DFT results

Al3Ti (titanium trialuminide) (I4/mmm, no. 139), site-exchange disorder, D0₂₂ structure, long-range order parameter S = 0.50, with 1 for perfect order and 0 for a random alloy by PBEsol (remark: a cell changed shape, which a film might not allow) -> shortest distance from Ti to the nearest Ti 2.74 Å, shortest distance from Ti to the nearest Al 2.68 Å, shortest distance from Al to the nearest Al 2.66 Å
TiSi2 (Cmcm), antisite disorder, long-range order parameter 0.50, where 1 is ordered and 0 random by PBEsol (remark: the lattice partly rebuilt itself on relaxing; a cell changed shape, which a film might not allow) -> shortest distance from Ti to the nearest Ti 2.58 Å, shortest distance from Ti to the nearest Si 2.40 Å, shortest distance from Si to the nearest Si 2.33 Å